With harmonic transition-state theory on optB88-vdW//rev-vdW-DF2, we obtain for the reaction IrCp(CO)2* + O* → IrCp(CO)* + CO2* on Ir(100) (remark: the same calculation in rev-vdW-DF2 missed its lab check on barriers; an adsorbate's ring lies on the surface, and has nearly left its metal; the saddle is only one stage's, and another may be higher; DFT didn't follow the whole path) a log10 of the forward rate constant in s⁻¹ (200 °C, per site at unit coverages) of -7.9, a log10 of the forward rate constant in s⁻¹ (300 °C, per site at unit coverages) of -4.3, a log10 of the forward rate constant in s⁻¹ (400 °C, per site at unit coverages) of -1.7 and a log10 of the backward rate constant in s⁻¹ (300 °C, per site at unit coverages) of 1.1.
Calculations on the reaction Ni(EtCp)2* + O* → Ni(EtCp)* + cyclo[C(CH2CH3)(O)CHCHCHCH]* on Ni(111) with harmonic transition-state theory on optB88-vdW//rev-vdW-DF2 (remark: the same calculation in rev-vdW-DF2 missed its lab check on barriers; the path may rise further; only an estimate, as no saddle converged) yield a log10 of the forward rate constant in s⁻¹ (200 °C, per site at unit coverages) of 6.8, a log10 of the forward rate constant in s⁻¹ (300 °C, per site at unit coverages) of 7.7, a log10 of the forward rate constant in s⁻¹ (400 °C, per site at unit coverages) of 8.3 and a log10 of the backward rate constant in s⁻¹ (300 °C, per site at unit coverages) of 2.3.
Calculations on HCOOH* → COOH* + H* on Ru(10-15) precovered with 8.9 CO/nm² (A = 1.35 nm²) with harmonic transition-state theory on optB88-vdW//rev-vdW-DF2 (remark: the same calculation in rev-vdW-DF2 missed its lab check on clean surfaces' barriers; the layer rearranges into a higher form than its reference, and a lower one may exist; the barrier may be too high, as the path starts above the reactants' lowest state; the search may have missed a lower arrangement of the layer) yield a log10 of the forward rate constant in s⁻¹ (200 °C) of 7.6, a log10 of the forward rate constant in s⁻¹ (300 °C) of 8.5, a log10 of the forward rate constant in s⁻¹ (400 °C) of 9.1 and a log10 of the backward rate constant in s⁻¹ (300 °C, per site at unit coverages) of 7.2.
Calculations on the reaction Mo((CH3)3CN)2(CH3NCH2)(N(CH3)2)* → Mo((CH3)3CN)2(N(CH3)2)* + CH3NCH2* on Mo/Si-terminated tetragonal MoSi2(110) with harmonic transition-state theory on r2SCAN+rVV10//rev-vdW-DF2 (remark: the same calculation in rev-vdW-DF2 missed its lab check on barriers; the barrier may be too low, as DFT didn't follow the whole path) yield a log10 of the forward rate constant in s⁻¹ (200 °C) of 9.0, a log10 of the forward rate constant in s⁻¹ (300 °C) of 9.7, a log10 of the forward rate constant in s⁻¹ (400 °C) of 10.2 and a log10 of the backward rate constant in s⁻¹ (300 °C, per site at unit coverages) of -4.8.
With harmonic transition-state theory on rev-vdW-DF2, we obtain for the reaction Ti(N(CH3)2)3(Cp)* → Ti(N(CH3)2)2(Cp)* + N(CH3)2* on Si-terminated C54-TiSi2(111) precovered with 8.8 Si per nm² (A = 1.82 nm²) (remark: this method missed its lab check on clean surfaces' barriers; the surface itself rearranges; the search may have missed a lower arrangement of the layer; may be too fast, as any rise to the separated fragments isn't counted) a log10 of the forward rate constant in s⁻¹ (200 °C) of 6.7, a log10 of the forward rate constant in s⁻¹ (300 °C) of 7.8, a log10 of the forward rate constant in s⁻¹ (400 °C) of 8.5 and a log10 of the reaction probability per collision from the gas (300 °C) of -0.8.
With harmonic transition-state theory on optB88-vdW//rev-vdW-DF2, we obtain for the Langmuir–Hinshelwood reaction between Si<sub>2</sub>H<sub>6</sub>* and I* giving SiH<sub>3</sub>SiH<sub>2</sub>* and HI* on Si-terminated TiSi(210) (axis convention b < c < a) (remark: the same calculation in rev-vdW-DF2 missed its lab check on barriers; an adsorbate has partly split; only an estimate, as no saddle converged) a log10 of the forward rate constant in s⁻¹ (200 °C, per site at unit coverages) of -1.1, a log10 of the forward rate constant in s⁻¹ (300 °C, per site at unit coverages) of 1.5 and a log10 of the forward rate constant in s⁻¹ (400 °C, per site at unit coverages) of 3.3.
Calculations on decomposition of adsorbed CHCCHCH(O)CC to adsorbed CHCCHCHO and adsorbed C2 on the Rh(100) surface with harmonic transition-state theory on RPBE//rev-vdW-DF2 (remark: the saddle has no imaginary mode on a rigid slab) yield a log10 of the forward rate constant in s⁻¹ (200 °C) of 5.7, a log10 of the forward rate constant in s⁻¹ (300 °C) of 7.2, a log10 of the forward rate constant in s⁻¹ (400 °C) of 8.2 and a log10 of the backward rate constant in s⁻¹ (300 °C, per site at unit coverages) of 6.6.
Calculations on AlI<sub>3</sub>* → AlI<sub>2</sub>* + I* on Al/Rh-terminated RhAl(110) with harmonic transition-state theory on optB88-vdW//rev-vdW-DF2 (remark: the same calculation in rev-vdW-DF2 missed its lab check on barriers; it probably has a faster way to split; no saddle, as the path falls straight to the products) yield a log10 of the forward rate constant in s⁻¹ (200 °C) of 12.5 and a log10 of the forward rate constant in s⁻¹ (300 °C) of 12.4.
With harmonic transition-state theory on rev-vdW-DF2, we obtain for H elimination from the CH<sub>3</sub>CH(CH<sub>2</sub>)CH<sub>3</sub> ligand of Ru(CH<sub>3</sub>CH(CH<sub>2</sub>)CH<sub>3</sub>)Cl<sub>3</sub>* to Ru(CH<sub>3</sub>C(CH<sub>2</sub>)CH<sub>3</sub>)Cl<sub>3</sub>* + H* on Al/Ru-terminated RuAl(110) (remark: this method missed its lab check on barriers; close to its periodic image, so may depend on the cell's size) a log10 of the forward rate constant in s⁻¹ (200 °C) of 7.2, a log10 of the forward rate constant in s⁻¹ (300 °C) of 8.2, a log10 of the forward rate constant in s⁻¹ (400 °C) of 8.9 and a log10 of the backward rate constant in s⁻¹ (300 °C, per site at unit coverages) of 6.0.
With harmonic transition-state theory on optB88-vdW//rev-vdW-DF2, we obtain for the reaction Mo(C6H6)2* → Mo(C6H6)* + C6H6* on Mo(321) (remark: the same calculation in rev-vdW-DF2 missed its lab check on barriers; an adsorbate's ring lies on the surface, and has nearly left its metal; close to its periodic image, so may depend on the cell's size; the barrier may be too low, as DFT didn't follow the whole path; DFT didn't follow the whole path; an earlier saddle may be higher) a log10 of the forward rate constant in s⁻¹ (200 °C) of 11.0, a log10 of the forward rate constant in s⁻¹ (300 °C) of 11.3, a log10 of the forward rate constant in s⁻¹ (400 °C) of 11.5 and a log10 of the backward rate constant in s⁻¹ (300 °C, per site at unit coverages) of 5.8.
With harmonic transition-state theory on RPBE//rev-vdW-DF2, we obtain for the reaction Al(Me-amd)Cl* → AlCl* + Me-amd* on Al-terminated NiAl(100) (Me-amd: N,N'-dimethylacetamidinate) a log10 of the forward rate constant in s⁻¹ (200 °C) of 8.6, a log10 of the forward rate constant in s⁻¹ (300 °C) of 9.6 and a log10 of the forward rate constant in s⁻¹ (400 °C) of 10.2.
Calculations on the splitting of surface-bound SiCl<sub>4</sub> into adsorbed SiCl<sub>3</sub> and one chlorine adatom on the silicon-terminated (112) face of tetragonal WSi<sub>2</sub> precovered with 6.4 bromine atoms per square nanometer (A = 1.24 nm²) with harmonic transition-state theory on optB88-vdW//rev-vdW-DF2 (remark: the same calculation in rev-vdW-DF2 missed its lab check on clean surfaces' barriers; the surface itself rearranges; the layer rearranges into a lower form than its reference; the layer has a lower arrangement that the search missed; counts from the reactant's rearranged layer; the top may be too high, as its layer is in a higher form than the reactant's; may be too fast, as any rise to the separated fragments isn't counted) yield a log10 of the forward rate constant in s⁻¹ (200 °C) of -7.5, a log10 of the forward rate constant in s⁻¹ (300 °C) of -4.2 and a log10 of the forward rate constant in s⁻¹ (400 °C) of -1.8.
Calculations on the reaction Si3H8* → SiH3SiH2* + SiH3* on Ru/Si-terminated CsCl-type RuSi(110) precovered with 7.2 Cl per nm² (A = 0.97 nm²) with harmonic transition-state theory on rev-vdW-DF2 (remark: this method missed its lab check on clean surfaces' barriers; the surface itself rearranges; the layer rearranges into a higher form than its reference, and a lower one may exist; it may split as it lands; only an estimate, as no saddle converged) yield a log10 of the forward rate constant in s⁻¹ (200 °C) of 4.9, a log10 of the forward rate constant in s⁻¹ (300 °C) of 6.2 and a log10 of the forward rate constant in s⁻¹ (400 °C) of 7.2.
With harmonic transition-state theory on rev-vdW-DF2, we obtain for the elementary step MoOBr* + * → MoO* + Br* on Mo<sub>5</sub>Si<sub>3</sub>(110) with Si termination (remark: this method missed its lab check on barriers; the barrier may be too low, as DFT didn't follow the whole path) a log10 of the forward rate constant in s⁻¹ (200 °C) of 0.5, a log10 of the forward rate constant in s⁻¹ (300 °C) of 2.8, a log10 of the forward rate constant in s⁻¹ (400 °C) of 4.3 and a log10 of the backward rate constant in s⁻¹ (300 °C, per site at unit coverages) of 3.9.
Calculations on the reaction Co(CH2CHCH2)(CO)3* → Co(CO)3* + CH2CHCH2* on Si-terminated CoSi2(111) precovered with 16.1 Si per nm² (1.49 nm² cell) with harmonic transition-state theory on r2SCAN+rVV10//rev-vdW-DF2 (remark: the same calculation in rev-vdW-DF2 missed its lab check on clean surfaces' barriers; may be too fast, as any rise to the separated fragments isn't counted) yield a log10 of the forward rate constant in s⁻¹ (200 °C) of -0.6, a log10 of the forward rate constant in s⁻¹ (300 °C) of 1.9, a log10 of the forward rate constant in s⁻¹ (400 °C) of 3.6 and a log10 of the reaction probability per collision from the gas (300 °C) of -6.1.
Calculations on AlH(CH<sub>3</sub>)<sub>2</sub>(ad) → Al(CH<sub>3</sub>)<sub>2</sub>(ad) + H(ad) on Al/Ir-terminated IrAl(110) precovered with CH<sub>2</sub>CHCH<sub>2</sub> at 2.9 × 10¹⁴ cm⁻² (A = 1.02 nm²) with harmonic transition-state theory on r2SCAN+rVV10//rev-vdW-DF2 (remark: the same calculation in rev-vdW-DF2 missed its lab check on clean surfaces' barriers; an earlier saddle may be higher) yield a log10 of the forward rate constant in s⁻¹ (200 °C) of 0.1, a log10 of the forward rate constant in s⁻¹ (300 °C) of 2.4, a log10 of the forward rate constant in s⁻¹ (400 °C) of 4.0, a log10 of the backward rate constant in s⁻¹ (300 °C, per site at unit coverages) of 1.5 and a log10 of the reaction probability per collision from the gas (300 °C, if the layer doesn't block it) of 0.0.
Calculations on the surface reaction SiH<sub>2</sub>(CH<sub>3</sub>)<sub>2</sub>_ads → SiH(CH<sub>3</sub>)<sub>2</sub>_ads + H_ads on single-crystal Co(0001) with harmonic transition-state theory on rev-vdW-DF2 (remark: this method missed its lab check on barriers; it probably has a faster way to split; no saddle was found on the path; further bonds break past the saddle) yield a log10 of the forward rate constant in s⁻¹ (200 °C) of 13.0, a log10 of the forward rate constant in s⁻¹ (300 °C) of 13.1, a log10 of the forward rate constant in s⁻¹ (400 °C) of 13.1, a log10 of the backward rate constant in s⁻¹ (300 °C, per site at unit coverages) of -0.8 and a log10 of the reaction probability per collision from the gas (300 °C) of -0.1.
Calculations on the reaction Ni(CH2CHCH2)(Cp)* → Ni(cyclo[CCHCHCHCH])(CH2CHCH2)* + H* on Si-terminated NiSi2(111) precovered with 2.6 N(CH3)2 per nm² (A = 1.15 nm²) with harmonic transition-state theory on optB88-vdW//rev-vdW-DF2 (remark: the same calculation in rev-vdW-DF2 missed its lab check on clean surfaces' barriers; may be too fast, as any rise to the separated fragments isn't counted) yield a log10 of the forward rate constant in s⁻¹ (200 °C) of 1.6, a log10 of the forward rate constant in s⁻¹ (300 °C) of 3.6, a log10 of the forward rate constant in s⁻¹ (400 °C) of 5.0 and a log10 of the reaction probability per collision from the gas (300 °C, if the layer doesn't block it) of -2.4.
With harmonic transition-state theory on r2SCAN+rVV10//rev-vdW-DF2, we obtain for dissociation of adsorbed CCHCHCC into adsorbed CHCHC and C2 on the Al-terminated (110) surface of D0₂₃ ZrAl<sub>3</sub> (remark: the same calculation in rev-vdW-DF2 missed its lab check on barriers) a log10 of the forward rate constant in s⁻¹ (200 °C) of -4.2, a log10 of the forward rate constant in s⁻¹ (300 °C) of -1.3, a log10 of the forward rate constant in s⁻¹ (400 °C) of 0.7 and a log10 of the backward rate constant in s⁻¹ (300 °C, per site at unit coverages) of 3.3.
With harmonic transition-state theory on r2SCAN+rVV10//rev-vdW-DF2, we obtain for the reaction Si2Cl6* → SiCl2SiCl3* + Cl* on Si-terminated PtSi(011) (axes b < a < c) precovered with 3.8 CH3 per nm² (A = 1.58 nm²) (remark: the same calculation in rev-vdW-DF2 missed its lab check on clean surfaces' barriers; DFT didn't follow the whole path; may be too fast, as any rise to the separated fragments isn't counted) a log10 of the forward rate constant in s⁻¹ (200 °C) of 7.1, a log10 of the forward rate constant in s⁻¹ (300 °C) of 7.9, a log10 of the forward rate constant in s⁻¹ (400 °C) of 8.5 and a log10 of the reaction probability per collision from the gas (300 °C, if the layer doesn't block it) of -3.8.
Calculations on the reaction HfCp2NCl* → HfCp2N* + Cl* on Hf/N-terminated HfN(100) with harmonic transition-state theory on r2SCAN+rVV10//rev-vdW-DF2 (remark: the same calculation in rev-vdW-DF2 missed its lab check on barriers) yield a log10 of the forward rate constant in s⁻¹ (200 °C) of 3.1, a log10 of the forward rate constant in s⁻¹ (300 °C) of 4.8 and a log10 of the forward rate constant in s⁻¹ (400 °C) of 5.9.
Calculations on the reaction C2H4* → 2 CH2* on Al/Cu-terminated η2-CuAl(001) (axes b < c < a) with harmonic transition-state theory on RPBE//rev-vdW-DF2 (remark: a much lower path may exist) yield a log10 of the forward rate constant in s⁻¹ (200 °C) of -11.7, a log10 of the forward rate constant in s⁻¹ (300 °C) of -7.3, a log10 of the forward rate constant in s⁻¹ (400 °C) of -4.3, a log10 of the backward rate constant in s⁻¹ (300 °C, per site at unit coverages) of -4.7 and a log10 of the reaction probability per collision from the gas (300 °C) of -17.3.
With harmonic transition-state theory on RPBE//rev-vdW-DF2, we obtain for the reaction Al(N(CH3)2)Cl2* → Al(N(CH3)2)Cl* + Cl* on Al/Cu-terminated θ-CuAl2(101) a log10 of the forward rate constant in s⁻¹ (200 °C) of 8.0, a log10 of the forward rate constant in s⁻¹ (300 °C) of 8.8, a log10 of the forward rate constant in s⁻¹ (400 °C) of 9.3, a log10 of the backward rate constant in s⁻¹ (300 °C, per site at unit coverages) of 9.5 and a log10 of the reaction probability per collision from the gas (300 °C) of -1.3.
Calculations on the surface reaction CH<sub>2</sub>CHCH<sub>2</sub>_ads → CH<sub>2</sub>CCH<sub>2</sub>_ads + H_ads on single-crystal Pt(111) with harmonic transition-state theory on RPBE//rev-vdW-DF2 yield a log10 of the forward rate constant in s⁻¹ (200 °C) of 5.0, a log10 of the forward rate constant in s⁻¹ (300 °C) of 6.5, a log10 of the forward rate constant in s⁻¹ (400 °C) of 7.5 and a log10 of the backward rate constant in s⁻¹ (300 °C, per site at unit coverages) of 7.7.